First-principles data

| Formula | Space group | Case | Method | Result |
|---|---|---|---|---|
| orthorhombic IrCu3Zn4 | No. 51 | Ir-193 Moessbauer spectrometry | r2SCAN | iridium isomer shift referenced to metallic iridium -0.38 mm/s |
| orthorhombic Ca3Co8B6 | No. 69 | - | r2SCAN | C11 337 GPa; C12 93.1 GPa; C13 110 GPa; C22 273 GPa; C23 127 GPa; C33 356 GPa |
| Cs2RbInP2 | Ibam | - | r²SCAN+rVV10 shifted to the HSE06 gap | computed absorption onset relative to the band gap 0.27 eV; lowest photon energy with direct absorption coefficient α_dir ≥ 10 μm⁻¹ 2.44 eV; direct optical absorption coefficient α at λ = 589 nm 4.9 per μm; ideal solar conversion efficiency of a 0.5 micron thick PV cell without phonon-assisted absorption 22.3 % |
| monoclinic Sc4Mo2Ge3C3 | No. 15 | - | r2SCAN | Sc-3d N(EF) per eV per Sc atom 0.25; Mo-4d N(EF) per eV per Mo atom 0.53; Ge-4s N(EF) per eV per Ge atom 0.016; Ge-4p N(EF) per eV per Ge atom 0.17; C-2p N(EF) per eV per C atom 0.063 |